[LAK on r²SCAN geometries] amorphous mixed oxide of indium, gallium and zinc in the atomic proportions 3:2:1, O atom (bonded to 2 In and 2 Ga; 3.54 Å from the defect) at an O vacancy holding two H (charge 0; as two H on metals; the missing O was bonded to 1 In and 2 Ga; nearest metals Ga at 2.1 Å, In at 2.1 Å, Ga at 2.4 Å, Ga at 3.2 Å and In at 3.7 Å) (remark: such values missed their lab check; a learned potential made the glass): ¹⁷O quadrupole coupling constant (C_Q) = 3.08 MHz
[HSE06 on r²SCAN geometries] amorphous In-Ga oxide (In:Ga = 1:2), O atom (bonded to 1 In and 2 Ga; 3.93 Å from the defect) at interstitial H (charge -1; as H on metal; nearest metals In at 1.8 Å, In at 2.0 Å, Ga at 2.7 Å, Ga at 2.9 Å and Ga at 3.0 Å) (remark: such values missed their lab check; a learned potential made the glass; usually not the lowest form at this charge): ¹⁷O quadrupole coupling constant (C_Q) = -5.50 MHz
[LAK on r²SCAN geometries] amorphous indium zinc oxide with an atomic In:Zn ratio of 1:2, O atom (neighbours Zn at 1.96 Å (which has 4 O), In at 2.06 Å (5 O), Zn at 2.20 Å (4 O), In at 2.38 Å (6 O); 2.43 Å from the defect) at interstitial H (charge -1; as H on metal; nearest metals Zn at 1.7 Å, Zn at 2.0 Å, In at 2.0 Å, In at 2.8 Å and Zn at 3.3 Å) (remark: such values missed their lab check; a learned potential made the glass; it may ionize in a larger cell; usually not the lowest form at this charge): ¹⁷O quadrupole coupling constant (C_Q) = -3.46 MHz, asymmetry η_Q of the quadrupole coupling tensor = 0.41
[DFT-r2SCAN] a-InGaZnO4, O atom (bonded to 1 Ga and 3 Zn; 2.44 Å from the defect) at an O vacancy with one H 2.4 Å away (charge -1; as H on metal; the missing O was bonded to 3 In and 1 Ga; the metals nearest to the vacant site are Ga at 1.4 Å, In at 1.9 Å, In at 2.1 Å, In at 2.5 Å and Ga at 3.4 Å) (remark: such values missed their lab check; a learned potential made the glass; it may ionize in a larger cell; metals trap two of the electrons, and in HSE06 such forms are almost never as stable as charge +1): ¹⁷O quadrupole coupling constant (C_Q) = -3.29 MHz, asymmetry η_Q of the quadrupole coupling tensor = 0.23
[HSE06 on r²SCAN geometries] amorphous indium gallium oxide with an atomic In:Ga ratio of 2:1, O atom (bonded to 3 In and 1 Ga; 2.58 Å from the defect) at an O vacancy holding one H (charge +1; as H on metal; the missing O was bonded to 2 In and 1 Ga; nearest metals Ga at 1.9 Å, In at 2.1 Å, In at 2.4 Å, Ga at 3.0 Å and In at 3.1 Å) (remark: such values missed their lab check; a learned potential made the glass): ¹⁷O quadrupole coupling constant (C_Q) = 1.81 MHz
[DFT-r2SCAN] a-In2O3, O atom (bonded to 3 In; 3.66 Å from the defect) at interstitial H (charge +1; as a hydroxyl; nearest metals In at 2.4 Å, In at 2.7 Å, In at 2.8 Å, In at 2.9 Å and In at 3.7 Å) (remark: such values missed their lab check; a learned potential made the glass): ¹⁷O quadrupole coupling constant (C_Q) = 4.90 MHz, asymmetry η_Q of the quadrupole coupling tensor = 0.44
[LAK on r²SCAN geometries] amorphous gallium zinc oxide with an atomic Ga:Zn ratio of 1:5, O atom (bonded to 1 Ga and 3 Zn; 3.46 Å from the defect) at an O vacancy with one H 2.3 Å away (charge -1; as H on metal; the missing O was bonded to 2 Ga and 1 Zn; the metals nearest to the vacant site are Ga at 1.6 Å, Ga at 1.8 Å, Zn at 2.5 Å, Zn at 2.9 Å and Zn at 3.3 Å) (remark: such values missed their lab check; a learned potential made the glass; metals trap two of the electrons, and in HSE06 such forms are almost never as stable as charge +1; the sign means little, as η is near 1): ¹⁷O quadrupole coupling constant (C_Q) = 2.37 MHz
[LAK on r²SCAN geometries] amorphous gallium zinc oxide with an atomic Ga:Zn ratio of 2:1, O atom (bonded to 2 Ga and 1 Zn; 3.97 Å from the defect) at interstitial H (charge +1; as a hydroxyl; nearest metals Zn at 2.3 Å, Ga at 2.4 Å, Ga at 2.9 Å, Zn at 3.0 Å and Ga at 3.1 Å) (remark: such values missed their lab check; a learned potential made the glass; includes a lasting rearrangement of the glass): ¹⁷O quadrupole coupling constant (C_Q) = 5.24 MHz